| formula | space group | case | method | result | measured |
|---|---|---|---|---|---|
| In3GaS4Te2 | Cm | N substituting for S (site 4 of 4), 1 in 12 | r²SCAN | a-axis lattice constant 13.74 Å; cell length b 3.968 Å; cell parameter along the c axis 11.92 Å; mean dopant–neighbour distance over the 2 closest atoms 1.894 Å; per-atom volume change ΔV/V0 -1.431 % | - |
| rutile VO2 | P42/mnm | La substituting for V, 1 in 8 | r²SCAN | a-axis lattice constant 4.724 Å; cell parameter along the c axis 3.059 Å; mean dopant–neighbour distance over the 6 closest atoms 2.341 Å; per-atom volume change ΔV/V0 16.07 % | - |
| triclinic La6As2P3Se | P-1, triclinic | substitutional Sn on the As site, 1 in 6 | r²SCAN | a-axis lattice constant 4.339 Å; cell length b 8.699 Å; cell parameter along the c axis 9.711 Å; mean dopant–neighbour distance over the 6 closest atoms 3.166 Å; per-atom volume change ΔV/V0 1.211 % | - |
| triclinic GaZnAgTe3 | P1, triclinic | - | HSE06 | a-axis lattice constant 4.365 Å; cell length b 6.322 Å; cell parameter along the c axis 7.624 Å; ρ 5.716 g cm⁻³; ⟨dNN⟩ 2.650 Å; mean separation ⟨d⟩ between gallium and its 4 closest neighbors 2.653 Å | - |
| triclinic Ga2FeLa8 | P-1, triclinic | substitutional Ba on the La site (next to 4 Ga and 10 La), 1 in 24 | r²SCAN | a-axis lattice constant 5.463 Å; cell length b 6.799 Å; cell parameter along the c axis 9.698 Å; mean dopant–neighbour distance over the 14 closest atoms 3.741 Å; per-atom volume change ΔV/V0 1.222 % | - |
| HfRuPdGa | I-4m2 | - | r²SCAN | a-axis lattice constant 4.227 Å; cell parameter along the c axis 6.979 Å | - |
| β-Nb2C | P-31m | La substituting for Nb, 16.7% La | r²SCAN | a-axis lattice constant 5.570 Å; cell parameter along the c axis 5.187 Å; mean dopant–neighbour distance over the 3 closest atoms 2.577 Å; per-atom volume change ΔV/V0 10.44 % | - |
| trigonal Sn3Pb3S2Se4 | P-3m1, trigonal | - | r²SCAN | a-axis lattice constant 4.265 Å; cell parameter along the c axis 20.93 Å | - |
| HPb2PF10 | P-1 | Sb substituting for Pb, 1 in 4 | r2SCAN+rVV10 | a-axis lattice constant 4.504 Å; cell length b 4.730 Å; cell parameter along the c axis 8.819 Å; mean dopant–neighbour distance over the 5 closest atoms 2.431 Å; per-atom volume change ΔV/V0 0.288 % | - |
| trigonal Yb2O2S | P-3m1, trigonal | - | r²SCAN | a-axis lattice constant 3.723 Å; cell parameter along the c axis 6.538 Å | a = 3.723, c = 6.503 Å (La2O3 type) |
| orthorhombic Al6PAs5 | C222, orthorhombic | substitutional Te on the As site (site 1 of 3), 1 in 10 | r²SCAN | a-axis lattice constant 5.685 Å; cell length b 16.88 Å; cell parameter along the c axis 5.713 Å; mean dopant–neighbour distance over the 4 closest atoms 2.701 Å; per-atom volume change ΔV/V0 1.664 % | - |
| tetragonal SnAgBaNaS4 | I-4, tetragonal | substitutional As on the S site, 25% As | r²SCAN | a-axis lattice constant 7.170 Å; cell parameter along the c axis 8.092 Å; mean dopant–neighbour distance over the 3 closest atoms 2.706 Å; per-atom volume change ΔV/V0 0.461 % | - |